First-principles data

| formula | space group | case | functional | remark | result |
|---|---|---|---|---|---|
| gas-phase reaction GeH3(OEt) → GeH2 + EtOH | - | - | PBE0-D3(BJ) | - | absolute value of the TS imaginary frequency 1473 cm⁻¹; Ge···H separation in the TS structure for the bond undergoing scission 1.612 Å; Ge···O separation in the TS structure for the bond undergoing scission 1.996 Å; dTS(O-H), forming bond 1.381 Å |
| fluorinated α-Al2O3(0001), with 15.3 F per nm² | - | top Al atom (originally bonded to 3 O and 3 F) carrying 1 I (the surface has 1 F fewer), 1.37 nm² cell | r2SCAN+rVV10 | - | Bader charge on Al 2.57 e; Al atom outward displacement 0.09 Å; length of the shortest bond between Al and a surface atom 1.77 Å; number of bonds still linking the Al atom to the surface 5 |
| quartz (silicon(IV) oxide) | P3_221, no. 154 | As-H pair (As_Si–H_i), spin state with total moment 1 μB for defect charge -1 and 0 μB for defect charge -2, metastable form of the defect at charge -2 | HSE | it has rearranged away from the named sites; one charge is never the lowest (negative U); the pair isn't bound at some charges; one vibration describes it poorly; such values missed their lab check | Huang–Rhys factor S for relaxation in charge state -1 from the geometry of charge state -2 84; 1D effective phonon energy ħΩ, charge -1, -1/-2 CCD 17 meV; Huang–Rhys factor S for relaxation in charge state -2 from the geometry of charge state -1 55; 1D effective phonon energy ħΩ, charge -2, -1/-2 CCD 18 meV; PL band width W(0 K) for hole capture by the -2 state 0.58 eV |
| S-substitutional F in freestanding ML 1T-ZrS2 | - | - | rev-vdW-DF2 | a shallow level, mostly set by the cell's size; depends on the cell's size; such values missed their lab check | charge-state transition level (0/1+) referenced to the VBM 0.96 eV; charge-state transition level (0/1+) under the CBM 0.17 eV; position of the +1/0 defect transition level relative to E_vac -5.63 eV |
| gaseous TiF4(OMe2) | - | name: (dimethyl ether)tetrafluorotitanium | ωB97M-V without VV10//ωB97X-D3(BJ) | not checked against measurements | rotationally averaged electronic polarisability in the static limit 9.73 Å³ |
| the aqueous conversion of [Zn(OH)2(H2O)3] (distorted trigonal bipyramidal, singlet) to [Zn(OH)2(H2O)] (T-shaped, singlet) | - | balanced by liquid water | LC-ωPBE-D3(BJ)/SMD//B3LYP-D4 with no outer waters | not checked against measurements | standard Gibbs free energy change at 25 °C -2.1 kJ/mol |
| the reaction CH2C* + O* → CHC* + OH* on Ir(111) | - | - | r2SCAN+rVV10//rev-vdW-DF2 | not checked against measurements | reaction energy with each species adsorbed separately 0.87 eV |
| Ge-N bond-breaking reaction in wet etching of an oxidized germanium nitride surface (modeled as the cluster Ge(OH)3-NH2) by aqueous HF | - | explicit solvation by 3 further H2O, 1 mol dm⁻³ etchant, by an associative mechanism | r2SCAN-D4/SMD//B3LYP-D4 | this method missed its lab check; a structure keeps a stray imaginary mode | maximum Gibbs energy rise from the reactants or any minimum to a later transition state at 25 °C 37.2 kJ/mol; common logarithm of the transition-state theory (TST) rate per bond per second in 1 molar etchant at 25 °C 6.3 |
| antipolar orthorhombic (Pbca) Hf0.5Zr0.5O2 doped with 6.25 cat.% Sc, charge-compensated by oxygen vacancies on 1.56% of the O sites | - | -1% biaxial strain relative to the polar phase's (111) plane, lowest-energy orientation for this phase, one Hf15Zr15Sc2O63 SQS cell | r2SCAN+rVV10 | - | ECN of Sc 6.3; average bond length lav of Sc 2.133 Å; ECN of Hf 6.8; average bond length lav of Hf 2.126 Å; ECN of Zr 6.7; average bond length lav of Zr 2.138 Å |
| gaseous TiCl(OMe) | - | name: chloro(methoxo)titanium | ωB97M-V//ωB97X-D3(BJ) | - | Ti 4s weight in the excess-electron MO of the relaxed anion 59 %; Ti 3d weight in the excess-electron MO of the relaxed anion 36 %; excess-electron orbital weight outside the occupied free-atom shells (relaxed anion) 5 %; RMS radius of the excess-electron orbital in the relaxed anion 2.2 Å |
| polar Pca2₁ Hf0.5Zr0.5O2 containing Al on 6.25% of cation sites together with compensating O-site vacancies on 1.56% of O sites | - | unstressed, disorder represented by a single Hf15Zr15Al2O63 quasirandom cell | GGA-PBEsol | not checked against measurements | average high-frequency dielectric constant ε∞ 5.21 |
| V_Ga–H complex near the a-Al2O3/a-InGa3Zn2O8 interface | - | in the amorphous InGa3Zn2O8, 2.2 Å away from interface 1 | TASK | one site in one model; the glass itself may hold the carrier; includes a wider rearrangement of the stack; the same calculation in HSE06 missed its lab check | (+2/+1) charge transition level above the a-InGa3Zn2O8 VBM 0.45 eV; (+1/0) charge transition level above the a-InGa3Zn2O8 VBM 0.41 eV |